Simulation summary

According to HSE06 hybrid DFT, Mg incorporated on the Si sublattice adjacent to N incorporated on the C sublattice in 4H-silicon carbide (4H polytype, charge +1, spin 1, on the hexagonal site of C and the quasi-cubic site of Si, about Cs symmetry, nucleus: Si with 4 C at 1.85 to 1.88 Å, 1.85 Å from the atom with the most spin, mean of 2 alike, the lower in isotropic coupling's size of 2 such) (remark: the isotropic part lacks core polarization) has a ²⁹Si Fermi contact term of 12.2 MHz and an anisotropic HF interaction constant b for ²⁹Si (defined by A∥ = a + 2b) of -0.53 MHz.